DFT results

## Ge–Cl cleavage reaction of Ge(OH)3-Cl with OH⁻ in water, 3 additional explicit water molecules, 1 M etchant, associative mechanism
DLPNO-CCSD(T)/CBS//B3LYP-D4 plus ωB97M-V/SMD solvation results
remark: this method missed its lab check
reactant-complex free energy at 25 °C, referenced to the free reactants: -28.0 kJ mol⁻¹
free energy of intermediate 1 (adduct) at 25 °C with respect to the separated reactants: 10.3 kJ mol⁻¹
free energy of intermediate 2 (an adduct) with respect to the isolated reactants at 25 °C: 23.6 kJ mol⁻¹
relative Gibbs energy of the post-reaction complex (25 °C, separated reactants as zero): -83.4 kJ mol⁻¹

## GeH2(OH)–TeGeH3 + H3O⁺(aq) (Ge–Te acid hydrolysis, GeTe cluster model), 3 additional explicit water molecules, 1 M etchant, direct pathway without adduct formation
LC-ωPBE-D3(BJ)/SMD//B3LYP-D4 results
remark: this method missed its lab check; probably too high, as the hydronium must stay beside the bond
reactant-complex free energy at 25 °C, referenced to the free reactants: 21.7 kJ mol⁻¹
Gibbs energy of the first transition state relative to the separated reactants (3 H transfers, 25 °C): 103.1 kJ/mol
G_rel (intermediate, scissile bond intact, 25 °C, zero at separated reactants): 91.9 kJ mol⁻¹
Gibbs energy of the second transition state relative to the separated reactants (Ge-O forms and Ge-Te breaks, 25 °C): 101.0 kJ/mol
relative Gibbs energy of the post-reaction complex (25 °C, separated reactants as zero): 53.9 kJ mol⁻¹

## reaction of HF with Ge(OH)2F–SiH3 (model compound for SiGe) that cleaves the Ge–Si linkage in aqueous solution, 3 additional explicit water molecules, 1 M etchant, associative mechanism
LC-ωPBE-D3(BJ)/SMD//B3LYP-D4 results
remark: this method missed its lab check
reactant-complex free energy at 25 °C, referenced to the free reactants: 22.6 kJ mol⁻¹
Gibbs activation energy ΔG‡ of TS1 measured from the separate reactants (2 H transfers with formation of the Ge-F bond, 25 °C): 31.6 kJ mol⁻¹
relative Gibbs energy of the intermediate adduct (25 °C, separated reactants taken as zero): 25.7 kJ mol⁻¹
G(TS2) − G(separated reactants) for Ge–Si bond breaking with H transfer at 25 °C: 196.1 kJ mol⁻¹
relative Gibbs energy of the post-reaction complex (25 °C, separated reactants as zero): 7.0 kJ mol⁻¹

## B-O bond-breaking step in the etching of borosilicate glass by aqueous HF + H3O⁺ (cluster model BF2-OSi(OH)3), extra explicit H2O: 3, etchant: 1 mol/L, preassociated, mechanism: associative
ωB97M-V/SMD//B3LYP-D4 results
remark: this method missed its lab check
reactant-complex free energy at 25 °C, referenced to the free reactants: 21.4 kJ mol⁻¹
first transition-state free energy with respect to infinitely separated reactants (boron–fluorine bond formation and hydrogen transfer, 25 °C): 23.6 kJ mol⁻¹
free energy of intermediate 1 (adduct) at 25 °C with respect to the separated reactants: -25.7 kJ mol⁻¹
ΔG(separated reactants → TS2) at 25 °C (H transfer): -19.6 kJ mol⁻¹
free energy of intermediate 2 (an adduct) with respect to the isolated reactants at 25 °C: -23.0 kJ mol⁻¹
relative Gibbs energy of the post-reaction complex (25 °C, separated reactants as zero): -24.9 kJ mol⁻¹

## ethylenediamine-assisted reaction Si(OH)2F-OSiH3 + H2O (aq, Si-O cleavage, SiO2 cluster model), 3 additional explicit water molecules, 1 M etchant, associative mechanism
ωB97M-V/C-PCM//B3LYP-D4 results
remark: this method missed its lab check
reactant-complex free energy at 25 °C, referenced to the free reactants: -3.2 kJ mol⁻¹
Gibbs activation energy ΔG‡ of TS1 measured from the separate reactants (2 H transfers with formation of the Si-O bond, 25 °C): 36.2 kJ mol⁻¹
relative Gibbs energy of the intermediate adduct (25 °C, separated reactants taken as zero): -2.9 kJ mol⁻¹
Gibbs free energy of TS2 (Si–O bond cleavage) relative to the separated reactants at 25 °C: 32.2 kJ mol⁻¹
relative Gibbs energy of the post-reaction complex (25 °C, separated reactants as zero): 5.3 kJ mol⁻¹

## aqueous Zr–N bond cleavage by HF and H3O⁺ in the Zr(OH)3-NHZr(OH)3 cluster model of an oxidized zirconium nitride surface, 1 M pre-complexed etchant, +3 explicit H2O, new metal-ligand bond forms first
ωB97M-V/SMD//B3LYP-D4 results
remark: this method missed its lab check; includes the metal's uptake of water; the metal may hold too few waters; forms with a further bridge, which can be much lower, were left out
reactant-complex free energy at 25 °C, referenced to the free reactants: -181.8 kJ mol⁻¹
free energy of the Zr–F bond-forming transition state TS1 relative to the isolated reactants at 25 °C: -172.1 kJ mol⁻¹
ΔG(INT) relative to isolated reactants (bond unbroken, new metal-bound group other than H₂O, T = 25 °C): -227.4 kJ mol⁻¹
relative Gibbs energy of the post-reaction complex (25 °C, separated reactants as zero): -288.4 kJ mol⁻¹

## reaction of HF with Si(OSiH3)(OH)2–OSiH3 (model compound for SiO2) that cleaves the Si–O linkage in aqueous solution, 4 additional explicit water molecules, 1 M etchant, associative mechanism
ωB97M-V/C-PCM//B3LYP-D4 results
remark: this method missed its lab check
reactant-complex free energy at 25 °C, referenced to the free reactants: 25.6 kJ mol⁻¹
free energy of the Si–F bond-forming transition state TS1 relative to the isolated reactants at 25 °C: 69.3 kJ mol⁻¹
free energy of intermediate 1 (adduct) at 25 °C with respect to the separated reactants: 48.2 kJ mol⁻¹
free energy of intermediate 2 (an adduct) with respect to the isolated reactants at 25 °C: 50.0 kJ mol⁻¹
G_rel of the 3rd intermediate (adduct, T = 25 °C, zero at isolated reactants): 49.0 kJ mol⁻¹
relative Gibbs energy of the post-reaction complex (25 °C, separated reactants as zero): 19.9 kJ mol⁻¹

## Si nitride Si-N scission by H2SO4 (Si(OH)3-NH2 cluster, aqueous phase), extra explicit H2O: 3, etchant: 1 mol/L, preassociated, mechanism: associative
ωB97M-V/C-PCM//B3LYP-D4 results
remark: this method missed its lab check
reactant-complex free energy at 25 °C, referenced to the free reactants: -18.7 kJ mol⁻¹
relative Gibbs energy of the intermediate adduct (25 °C, separated reactants taken as zero): -36.0 kJ mol⁻¹
free energy of the second transition state (Si–N bond breaking and 2 hydrogen transfers) with respect to the isolated reactants at 25 °C: -20.7 kJ mol⁻¹
relative Gibbs energy of the post-reaction complex (25 °C, separated reactants as zero): -96.3 kJ mol⁻¹

## Si–O hydrolysis (cluster: Si(OH)3-OSiH3, model for: SiO2, reagent and solvent: water), associative pathway in pure water, 6 extra explicit H2O
r2SCAN-D4/SMD//B3LYP-D4 results
remark: this method missed its lab check
reactant-complex free energy at 25 °C, referenced to the free reactants: 0.7 kJ mol⁻¹
free energy of intermediate 1 (adduct) at 25 °C with respect to the separated reactants: 61.6 kJ mol⁻¹
free energy of intermediate 2 (an adduct) with respect to the isolated reactants at 25 °C: 66.3 kJ mol⁻¹
relative Gibbs energy of the post-reaction complex (25 °C, separated reactants as zero): 14.8 kJ mol⁻¹

## Si–Cl cleavage reaction of Si(OH)3-Cl with HF2⁻ in water, 3 additional explicit water molecules, 1 M etchant, associative mechanism
LC-ωPBE-D3(BJ)/SMD//B3LYP-D4 results
remark: this method missed its lab check
reactant-complex free energy at 25 °C, referenced to the free reactants: 9.5 kJ mol⁻¹
first transition-state free energy with respect to infinitely separated reactants (silicon–fluorine bond formation and hydrogen transfer, 25 °C): 38.2 kJ mol⁻¹
relative Gibbs energy of the intermediate adduct (25 °C, separated reactants taken as zero): 6.8 kJ mol⁻¹
Gibbs free energy of TS2 (Si–Cl bond cleavage) relative to the separated reactants at 25 °C: 12.6 kJ mol⁻¹
relative Gibbs energy of the post-reaction complex (25 °C, separated reactants as zero): -50.4 kJ mol⁻¹

## reaction of H3O⁺(aq) with the low-k SiOCH model cluster Si(CH3)(OH)2-OSi(OH)3 that hydrolyzes the Si–O bond, 3 additional explicit water molecules, 1 M etchant, associative mechanism
ωB97M-V/C-PCM//B3LYP-D4 results
remark: this method missed its lab check; probably too high, as the hydronium must stay beside the bond
reactant-complex free energy at 25 °C, referenced to the free reactants: 27.7 kJ mol⁻¹
first transition-state free energy with respect to infinitely separated reactants (silicon–oxygen bond formation and hydrogen transfer, 25 °C): 91.1 kJ mol⁻¹
relative Gibbs energy of the intermediate adduct (25 °C, separated reactants taken as zero): 88.2 kJ mol⁻¹
G(TS2) − G(separated reactants) for Si–O bond breaking with H transfer at 25 °C: 98.8 kJ mol⁻¹
relative Gibbs energy of the post-reaction complex (25 °C, separated reactants as zero): 48.7 kJ mol⁻¹

## Ge-Ge bond breaking in GeH(SiH3)2-GeH3 (cluster model of SiGe, etchant: HF, solvent: water), 3 additional explicit water molecules, 1 M etchant, direct pathway without adduct formation
PBE0-D3(BJ)/SMD//B3LYP-D4 results
remark: this method missed its lab check
reactant-complex free energy at 25 °C, referenced to the free reactants: 27.1 kJ mol⁻¹
free-energy barrier from the separated reactants for Ge–F bond formation and Ge–Ge bond cleavage with 4 hydrogen transfers at 25 °C: 174.8 kJ mol⁻¹
relative Gibbs energy of the post-reaction complex (25 °C, separated reactants as zero): 61.8 kJ mol⁻¹

## the aqueous cleavage of the Si-Si bond of SiH2-SiH2 in the ring SiH2(SiH2)3 (a cluster model of amorphous silicon) by HF, 3 further explicit waters, etchant at 1 mol/L, associative path
LC-ωPBE-D3(BJ)/SMD//B3LYP-D4 results
remark: this method missed its lab check
reactant-complex free energy at 25 °C, referenced to the free reactants: 29.4 kJ mol⁻¹
Gibbs activation energy ΔG‡ of TS1 measured from the separate reactants (2 H transfers with formation of the Si-F bond, 25 °C): 77.6 kJ mol⁻¹
free energy of intermediate 1 (adduct) at 25 °C with respect to the separated reactants: 73.7 kJ mol⁻¹
G_rel of the second TS (Si–Si bond rupture, 25 °C, zero at the isolated reactants): 81.6 kJ mol⁻¹
G(INT2) − G(separated reactants) at 25 °C (bond broken, new group on the center): 71.9 kJ mol⁻¹
free energy at 25 °C of the third activated complex (2 hydrogen transfers) with the separated reactants taken as zero: 72.8 kJ mol⁻¹

## aqueous In(OH)2(H2O)-OIn(OH)2(H2O) + Cl⁻ reaction (In–O cleavage, In2O3 cluster model), 1 M etchant, 3 more waters treated explicitly, bond from the metal to the incoming group forms first
ωB97M-V/C-PCM//B3LYP-D4 results
remark: this method missed its lab check; includes the metal's uptake of water; the metal may hold too few waters; forms with a further bridge, which can be much lower, were left out
reactant-complex free energy at 25 °C, referenced to the free reactants: -41.5 kJ mol⁻¹
free energy of the In–Cl bond-forming transition state TS1 relative to the isolated reactants at 25 °C: -39.1 kJ mol⁻¹
ΔG(INT) relative to isolated reactants (bond unbroken, new metal-bound group other than H₂O, T = 25 °C): -77.1 kJ mol⁻¹
Gibbs free energy of TS2 (In–O bond cleavage) relative to the separated reactants at 25 °C: -21.5 kJ mol⁻¹
relative Gibbs energy of the post-reaction complex (25 °C, separated reactants as zero): -23.9 kJ mol⁻¹

## aqueous Ge–Ge hydrolysis of the germanium model cluster GeF3–GeH3, associative pathway in pure water, 3 extra explicit H2O
ωB97M-V/SMD//B3LYP-D4 results
remark: this method missed its lab check
reactant-complex free energy at 25 °C, referenced to the free reactants: 26.1 kJ mol⁻¹
free energy of intermediate 1 (adduct) at 25 °C with respect to the separated reactants: 10.2 kJ mol⁻¹
free energy of intermediate 2 (an adduct) with respect to the isolated reactants at 25 °C: 29.0 kJ mol⁻¹
Gibbs energy of the third transition state relative to the separated reactants (Ge-Ge breaks and 2 H transfers, 25 °C): 189.7 kJ/mol
relative Gibbs energy of the post-reaction complex (25 °C, separated reactants as zero): 22.5 kJ mol⁻¹

## reaction of HF with Sn(OH)3–OSn(OH)3 (model compound for SnO2) that cleaves the Sn–O linkage in aqueous solution, 1 M etchant, 3 more waters treated explicitly, bond from the metal to the incoming group forms first
r2SCAN-D4/SMD//B3LYP-D4 results
remark: this method missed its lab check; includes the metal's uptake of water; the metal may hold too few waters; forms with a further bridge, which can be much lower, were left out
reactant-complex free energy at 25 °C, referenced to the free reactants: -85.5 kJ mol⁻¹
Gibbs activation energy ΔG‡ of TS1 measured from the separate reactants (2 H transfers with formation of the Sn-F bond, 25 °C): -63.9 kJ mol⁻¹
ΔG(INT) relative to isolated reactants (bond unbroken, new metal-bound group other than H₂O, T = 25 °C): -124.1 kJ mol⁻¹
Gibbs free energy of TS2 (Sn–O bond cleavage) relative to the separated reactants at 25 °C: -75.7 kJ mol⁻¹
relative Gibbs energy of the post-reaction complex (25 °C, separated reactants as zero): -95.1 kJ mol⁻¹

## the aqueous cleavage of the Si-N bond of Si(OH)2-NH in the ring Si(OH)2NH(SiH2NH) (a cluster model of silicon nitride) by OH⁻, 3 further explicit waters, etchant at 1 mol/L, associative path
DLPNO-CCSD(T)/CBS//B3LYP-D4 plus ωB97M-V/SMD solvation results
remark: this method missed its lab check
reactant-complex free energy at 25 °C, referenced to the free reactants: -2.3 kJ mol⁻¹
free energy of the Si–O bond-forming transition state TS1 relative to the isolated reactants at 25 °C: 45.4 kJ mol⁻¹
relative Gibbs energy of the intermediate adduct (25 °C, separated reactants taken as zero): -5.9 kJ mol⁻¹
relative Gibbs energy of the post-reaction complex (25 °C, separated reactants as zero): -107.7 kJ mol⁻¹

## reaction of H2SO4 with Si(OSiH3)F2–OSiH3 (model compound for SiO2) that cleaves the Si–O linkage in aqueous solution, extra explicit H2O: 3, etchant: 1 mol/L, preassociated, mechanism: associative
LC-ωPBE-D3(BJ)/SMD//B3LYP-D4 results
remark: this method missed its lab check
reactant-complex free energy at 25 °C, referenced to the free reactants: 35.5 kJ mol⁻¹
free energy of the Si–O bond-forming transition state TS1 relative to the isolated reactants at 25 °C: 59.5 kJ mol⁻¹
free energy of intermediate 1 (adduct) at 25 °C with respect to the separated reactants: 54.7 kJ mol⁻¹
free energy of intermediate 2 (an adduct) with respect to the isolated reactants at 25 °C: 70.7 kJ mol⁻¹
relative Gibbs energy of the post-reaction complex (25 °C, separated reactants as zero): 56.0 kJ mol⁻¹

## the aqueous cleavage of the Si-Si bond of Si(OH)-Si at a corner of a ten-atom cage cut from silicon and capped with H, as on a (111) face (a cluster model of silicon) by HF2⁻, 3 further explicit waters, etchant at 1 mol/L, associative path
PBE0-D3(BJ)/SMD//B3LYP-D4 results
remark: this method missed its lab check
reactant-complex free energy at 25 °C, referenced to the free reactants: 15.4 kJ mol⁻¹
free energy of the Si–F bond-forming transition state TS1 relative to the isolated reactants at 25 °C: 61.2 kJ mol⁻¹
free energy of intermediate 1 (adduct) at 25 °C with respect to the separated reactants: 48.6 kJ mol⁻¹
G(INT2) − G(separated reactants) at 25 °C (bond broken, new group on the center): 53.0 kJ mol⁻¹
free energy at 25 °C of the third activated complex (2 hydrogen transfers) with the separated reactants taken as zero: 76.7 kJ mol⁻¹
relative Gibbs energy of the post-reaction complex (25 °C, separated reactants as zero): -34.7 kJ mol⁻¹

## neutral aqueous hydrolysis of the Si–O linkage in a Si(OSiH3)2(NH2)-OSiH3 cluster representing silicon oxynitride, associative pathway in pure water, 3 extra explicit H2O
PBE0-D3(BJ)/SMD//B3LYP-D4 results
remark: this method missed its lab check
reactant-complex free energy at 25 °C, referenced to the free reactants: 19.4 kJ mol⁻¹
Gibbs activation energy ΔG‡ of TS1 measured from the separate reactants (3 H transfers with formation of the Si-O bond, 25 °C): 74.9 kJ mol⁻¹
relative Gibbs energy of the intermediate adduct (25 °C, separated reactants taken as zero): -5.8 kJ mol⁻¹
G(TS2) − G(separated reactants) for Si–O bond breaking with H transfer at 25 °C: 68.0 kJ mol⁻¹
relative Gibbs energy of the post-reaction complex (25 °C, separated reactants as zero): 5.7 kJ mol⁻¹

## wet-etch step in which aqueous OH⁻ breaks the Si-Sn bond of the SiGeSn cluster model SiH2(OH)-SnH3, 3 additional explicit water molecules, 1 M etchant, associative mechanism
DLPNO-CCSD(T)/CBS//B3LYP-D4 plus ωB97M-V/SMD solvation results
remark: this method missed its lab check
reactant-complex free energy at 25 °C, referenced to the free reactants: -18.3 kJ mol⁻¹
first transition-state free energy with respect to infinitely separated reactants (silicon–oxygen bond formation and hydrogen transfer, 25 °C): 41.5 kJ mol⁻¹
free energy of intermediate 1 (adduct) at 25 °C with respect to the separated reactants: 13.9 kJ mol⁻¹
Gibbs free energy of TS2 (Si–Sn bond cleavage) relative to the separated reactants at 25 °C: 21.7 kJ mol⁻¹
G(INT2) − G(separated reactants) at 25 °C (bond broken, new group on the center): -63.6 kJ mol⁻¹
ΔG‡ for H transfer via TS3 measured from the separated reactants at 25 °C: -22.8 kJ mol⁻¹

## H3PO4-assisted Si(NH2)3-NH2 + H2O reaction (aqueous Si–N cleavage, silicon nitride cluster model), 3 additional explicit water molecules, 1 M etchant, associative mechanism
LC-ωPBE-D3(BJ)/SMD//B3LYP-D4 results
remark: this method missed its lab check
reactant-complex free energy at 25 °C, referenced to the free reactants: -29.1 kJ mol⁻¹
free energy of the Si–O bond-forming transition state TS1 relative to the isolated reactants at 25 °C: 7.3 kJ mol⁻¹
free energy of intermediate 1 (adduct) at 25 °C with respect to the separated reactants: -34.6 kJ mol⁻¹
ΔG(separated reactants → TS2) at 25 °C (H transfer): -16.7 kJ mol⁻¹
free energy of intermediate 2 (an adduct) with respect to the isolated reactants at 25 °C: -23.1 kJ mol⁻¹
G_rel of the 3rd intermediate (adduct, T = 25 °C, zero at isolated reactants): -78.0 kJ mol⁻¹

## Si–O bond cleavage by aqueous HF2⁻ in the low-k organosilicate cluster model Si(OSiH3)2(CH3)-OSiH3, 3 additional explicit water molecules, 1 M etchant, associative mechanism
ωB97M-V/SMD//B3LYP-D4 results
remark: this method missed its lab check
reactant-complex free energy at 25 °C, referenced to the free reactants: 31.2 kJ mol⁻¹
free energy of the Si–F bond-forming transition state TS1 relative to the isolated reactants at 25 °C: 61.1 kJ mol⁻¹
relative Gibbs energy of the intermediate adduct (25 °C, separated reactants taken as zero): 51.2 kJ mol⁻¹
G(TS2) − G(separated reactants) for Si–O bond breaking with H transfer at 25 °C: 61.5 kJ mol⁻¹
relative Gibbs energy of the post-reaction complex (25 °C, separated reactants as zero): 32.2 kJ mol⁻¹

## attack by H2O2, with retention of its O–O bond, that ruptures the Si–O bond of a Si(OSiH3)F2-OSiH3 cluster representing SiO2 in aqueous medium, 3 additional explicit water molecules, 1 M etchant, associative mechanism
ωB97M-V/SMD//B3LYP-D4 results
remark: this method missed its lab check
reactant-complex free energy at 25 °C, referenced to the free reactants: 28.7 kJ mol⁻¹
relative Gibbs energy of the intermediate adduct (25 °C, separated reactants taken as zero): 57.9 kJ mol⁻¹
G(TS2) − G(separated reactants) for Si–O bond breaking with H transfer at 25 °C: 72.7 kJ mol⁻¹
relative Gibbs energy of the post-reaction complex (25 °C, separated reactants as zero): 63.8 kJ mol⁻¹